Mo on an interfacial Si site (coincidence interface, Si-terminated CoSi2(111) / β-Si3N4(0001)), one solute per 0.49 nm² of interface, lattice-matched at 4:1 surface cells with a 0° twist, mismatch strain of -1.2% and -1.2% taken up by Si3N4; GGA-PBEsol (remark: not checked against measurements; an idealized interface, with no sites tried inside the Si3N4; depends on the coverage, as the cell is narrow); segregation energy from a substitutional site in bulk CoSi2 (negative if bound) (most stable site): -0.11 eV
P substituting for Si at the coincidence interface of Si-terminated CoSi2(111) with bcc Ta(110), substituting on the most open Si site, one solute atom per 1.22 nm², matched at 5:8 surface cells, rotated by 24.7°, Ta strained by 0.5% and -1.5%; r²SCAN (remark: not checked against measurements; an idealized interface, with no sites tried inside the Ta); segregation energy from a substitutional site in bulk CoSi2 (negative if bound): -0.54 eV
substitutional Cl (on Si sites) at the Σ9 (221)[1-10] symmetric tilt grain boundary of cubic fluorite CoSi2, solute swapped for a Si atom 2.8 Å from the plane of the boundary, one per 1.27 nm² of boundary area; r²SCAN (remark: not checked against measurements); segregation energy from a substitutional site in bulk CoSi2 (negative if bound): -0.20 eV